Computed values

SiGe5N8 in Cc, neutral N vacancy (site 5 of 8), 28-atom cell by DFT (LDA) (remark: doubtful) -> net magnetic moment of the simulation cell (spin only) 0.498 μB, maximum local spin moment 0.191 μB
ferroelectric LiTaO3 in R3c, neutral Ta vacancy, 40-atom cell by DFT (r2SCAN) -> net magnetic moment of the simulation cell (spin only) 5 μB, maximum local spin moment 0.968 μB
ScAlN2 in P4/mmm, neutral Sc vacancy, 32-atom cell by LAK (remark: doubtful: the moment doesn't fit the electron count, so bands are partly filled on this k-mesh) -> net magnetic moment of the simulation cell (spin only) 0.755 μB, maximum local spin moment 0.242 μB
SnSi5C6 in P3m1, neutral Li interstitial, 48-atom cell by DFT (PBE) (remark: doubtful) -> net magnetic moment of the simulation cell (spin only) 0.091 μB, maximum local spin moment 0.002 μB
Mg4S2SeTe in Imma, P substituting for S (site 1 of 2), 1 in 8 by PBEsol+D3(BJ) (remark: doubtful) -> net magnetic moment of the simulation cell (spin only) 0.000 μB, maximum local spin moment 0.000 μB
MgCaZnO3 in P3m1, neutral Vac_Zn defect, 24-atom cell by DFT (PBEsol) -> net magnetic moment of the simulation cell (spin only) 2 μB, maximum local spin moment 0.372 μB
KBa4Sb3O in I4/mcm, neutral Ba_i defect, 36-atom cell by DFT (r2SCAN) -> net magnetic moment of the simulation cell (spin only) 2 μB, maximum local spin moment 0.095 μB
MgZnO2 in C2/m, neutral Zn vacancy, 48-atom cell by PBE+rVV10L (remark: doubtful: the moment doesn't fit the electron count, so bands are partly filled on this k-mesh) -> net magnetic moment of the simulation cell (spin only) 1.14 μB, maximum local spin moment 0.085 μB
KNaTiF6 in F-43m, Ba_K defect, 1 in 4 by LAK -> net magnetic moment of the simulation cell (spin only) 1 μB, maximum local spin moment 0.241 μB
Sr4As2O in I4/mmm, Ge_As defect, 1 in 10 by DFT (r2SCAN) -> net magnetic moment of the simulation cell (spin only) 1 μB, maximum local spin moment 0.263 μB
MgSO4 in Pnma, N substituting for O (site 2 of 3), 3.12% N by DFT (PBEsol) -> net magnetic moment of the simulation cell (spin only) 1 μB, maximum local spin moment 0.502 μB
scheelite-type BiAsO4, neutral Vac_Bi defect, 24-atom cell by WC (remark: doubtful: the moment doesn't fit the electron count, so bands are partly filled on this k-mesh) -> net magnetic moment of the simulation cell (spin only) 1.388 μB, maximum local spin moment 0.185 μB
CsCaH3 in R-3m, Na_Ca defect, under -1% of biaxial strain in the (111) plane (on the ordered crystal's own axes), 1 in 7 by DFT (r2SCAN) -> net magnetic moment of the simulation cell (spin only) 1 μB, maximum local spin moment 0.105 μB
GeSi2N4 in Pm, Al_Ge defect (site 2 of 2), 1 in 4 by DFT (PBEsol) (remark: doubtful: the moment doesn't fit the electron count, so bands are partly filled on this k-mesh) -> net magnetic moment of the simulation cell (spin only) 0.652 μB, maximum local spin moment 0.118 μB
Zn4SnSiO8 in I-4, neutral Vac_Zn defect, 28-atom cell by PBEsol+D3(BJ) -> net magnetic moment of the simulation cell (spin only) 2 μB, maximum local spin moment 0.310 μB
Li6SbAs in R-3m, neutral Vac_Li defect (next to 1 As, 4 Li and 3 Sb), 32-atom cell by DFT (r2SCAN) (remark: doubtful) -> net magnetic moment of the simulation cell (spin only) 0.000 μB, maximum local spin moment 0.000 μB
Al3PAsSb in P3m1, neutral As vacancy, 24-atom cell by DFT (r2SCAN) (remark: doubtful: the moment doesn't fit the electron count, so bands are partly filled on this k-mesh) -> net magnetic moment of the simulation cell (spin only) 0.776 μB, maximum local spin moment 0.054 μB
SrS2 in I4/mcm, Br_S defect, 1 in 16 by DFT (LDA) (remark: doubtful) -> net magnetic moment of the simulation cell (spin only) 0.264 μB, maximum local spin moment 0.162 μB
Al2PAs in R3m, neutral Vac_As defect, 28-atom cell by HSE06+D3(BJ) (remark: doubtful) -> net magnetic moment of the simulation cell (spin only) 1 μB
Ca4ZnO5 in I4/m, Ga_Ca defect, 8.33% Ga by PBE+D3(BJ) -> net magnetic moment of the simulation cell (spin only) 0.926 μB, maximum local spin moment 0.231 μB
CoCl2, neutral Co_Cl defect in a sheet, 36-atom cell by DFT (PBE) -> net magnetic moment of the simulation cell (spin only) 36 μB, maximum local spin moment 2.498 μB
Rb2GeS3 in C2/m, Br_S defect (site 1 of 3), 5.56% Br by PBE+D3 -> net magnetic moment of the simulation cell (spin only) 1 μB, maximum local spin moment 0.312 μB
InGa4AlSb6 in P3m1, neutral Ga vacancy (site 1 of 4), 36-atom cell by DFT (r2SCAN) (remark: doubtful: the moment doesn't fit the electron count, so bands are partly filled on this k-mesh) -> net magnetic moment of the simulation cell (spin only) 0.792 μB, maximum local spin moment 0.098 μB
Ga4Se3S in P3m1, Si substituting for Ga (site 3 of 4), 1 in 16 by PBE+D3(BJ) (remark: doubtful) -> net magnetic moment of the simulation cell (spin only) 0.096 μB, maximum local spin moment 0.008 μB
Ti2CoNiSi8 in Cmmm, Mn_Ti defect, 1 in 4 by DFT (r2SCAN) (remark: doubtful) -> net magnetic moment of the simulation cell (spin only) 1.705 μB, maximum local spin moment 2.728 μB
beta-Si3N4 in P63/m, neutral Li interstitial, 28-atom cell by SCAN (remark: doubtful) -> net magnetic moment of the simulation cell (spin only) 0.000 μB, maximum local spin moment 0.000 μB
Ba3SrNb2O9 in P-3m1, N_O defect (6-fold site), 1 in 18 by vdW-DF2 -> net magnetic moment of the simulation cell (spin only) 1 μB, maximum local spin moment 0.672 μB
2H-CuGaO2, Zn_Ga defect, 25% Zn by DFT (PBEsol) -> net magnetic moment of the simulation cell (spin only) 1 μB, maximum local spin moment 0.236 μB
K6Si2O7 in P2_1/c, N_O defect (site 3 of 4), 1 in 14 by DFT (r2SCAN) -> net magnetic moment of the simulation cell (spin only) 1 μB, maximum local spin moment 0.522 μB
ScBi2AlO6 in R3, Sn_Bi defect (site 1 of 2), 1 in 6 by DFT (LDA) (remark: doubtful) -> net magnetic moment of the simulation cell (spin only) 0.120 μB, maximum local spin moment 0.044 μB
AgP2BiSe6, neutral P_Se defect (3-fold site) in a sheet, 30-atom cell by DFT (r2SCAN) (remark: doubtful: the moment doesn't fit the electron count, so bands are partly filled on this k-mesh) -> net magnetic moment of the simulation cell (spin only) 0.503 μB, maximum local spin moment 0.083 μB
MoSSe in P63mc, neutral Mo vacancy, 24-atom cell by PBE+D3(BJ) (remark: doubtful: the moment doesn't fit the electron count, so bands are partly filled on this k-mesh) -> net magnetic moment of the simulation cell (spin only) 1.494 μB, maximum local spin moment 0.203 μB